Computed values

formula & space group & case & theory & remark & result \\
\hline
triclinic BaCu8P4 & P-1 & - & LDA & - & near-Fermi-level density of states (DOS, window half-width ≈ 0.4 eV) 0.308 states/eV per atom \\
orthorhombic Sr4Mg3 & Cmmm & In on the Mg site (In_{Mg}), 1 in 12 & HSE12 & - & near-Fermi-level density of states (DOS, window half-width ≈ 0.4 eV) 0.790 states/eV per atom \\
Mo3VSe8 & Pmm2 & neutral Mo vacancy (site 3 of 3), 24-atom cell & HSE06 & doubtful: the cells may be in different spin or electronic states, so their differences needn't come from the stated change & near-Fermi-level density of states (DOS, window half-width ≈ 0.4 eV) 0.438 states/eV per atom \\
rhombohedral Sc7Cl12 & R-3 & In on the Sc site (In_{Sc}) (6-fold site), 1 in 14 & r2SCAN+SOC & - & near-Fermi-level density of states (DOS, window half-width ≈ 0.4 eV) 0.671 states/eV per atom \\
rhombohedral Ti2V3Fe & R-3m & - & OFR2 & - & near-Fermi-level density of states (DOS, window half-width ≈ 0.4 eV) 1.083 states/eV per atom \\
cubic Sr2Ir2O7 & Fd-3m & - & r²SCAN & doubtful & near-Fermi-level density of states (DOS, window half-width ≈ 0.4 eV) 0.662 states/eV per atom; electron spin polarization in an energy window around EF -18.10 % \\
tetragonal PtIn5 & I4/mcm & neutral vacant In site (Va_{In}) (10-fold site), 24-atom cell & optPBE-vdW & doubtful & near-Fermi-level density of states (DOS, window half-width ≈ 0.4 eV) 0.395 states/eV per atom \\
cubic palladium difluoride & Pa-3 & Sb on the Pd site (Sb_{Pd}), 1 in 8 & r2SCAN+rVV10 & - & near-Fermi-level density of states (DOS, window half-width ≈ 0.4 eV) 0.478 states/eV per atom \\
Pt4PdCu7 & P-3m1 & - & MS-PBEl & - & near-Fermi-level density of states (DOS, window half-width ≈ 0.4 eV) 0.435 states/eV per atom \\
tetragonal Zr2Cu2GeSiSb2 & P-4m2 & neutral Cu-on-Si antisite (Cu_{Si}), 32-atom cell & BEEF-vdW & - & near-Fermi-level density of states (DOS, window half-width ≈ 0.4 eV) 0.288 states/eV per atom \\
tetragonal ZrPdAl5 & P4/mmm & - & r²SCAN & - & near-Fermi-level density of states (DOS, window half-width ≈ 0.4 eV) 0.358 states/eV per atom \\
hexagonal Ta3CN2 & P-6m2 & Si on the C site (Si_{C}), 25% Si & AM05 & - & near-Fermi-level density of states (DOS, window half-width ≈ 0.4 eV) 0.329 states/eV per atom \\
cubic YbPdCu4 & F-43m & - & HISS & - & near-Fermi-level density of states (DOS, window half-width ≈ 0.4 eV) 0.225 states/eV per atom \\
TiV2MoN4 & P3m1 & - & r2SCAN+SOC & - & near-Fermi-level density of states (DOS, window half-width ≈ 0.4 eV) 0.406 states/eV per atom \\
tetragonal Ba2Au5As3 & P-4m2 & - & HSE06 & - & near-Fermi-level density of states (DOS, window half-width ≈ 0.4 eV) 0.233 states/eV per atom \\
orthorhombic Zr2NiSi3 & Fmmm & Ti on the Zr site (Ti_{Zr}) (next to 2 Ni and 10 Si), 1 in 8 & HSE06 & - & near-Fermi-level density of states (DOS, window half-width ≈ 0.4 eV) 0.220 states/eV per atom \\